First-principles data

r2SCAN meta-GGA run on interstitial H near the Al₂O₃–InP(001) interface (In-terminated InP), 1.7 Å into the InP from interface 2, the lower cation-terminated (001) face of InP against Al2O3, bonded to 1 P at charge +1, bonded to 1 P at charge -1 (remark: one site in one model; one charge is only metastable; its depth differs with its charge; the same calculation in HSE06 missed its lab check) finished: ε(+1/-1) − E_VBM, InP = 1.14 eV, ε(0/-1) − E_VBM, InP = 1.08 eV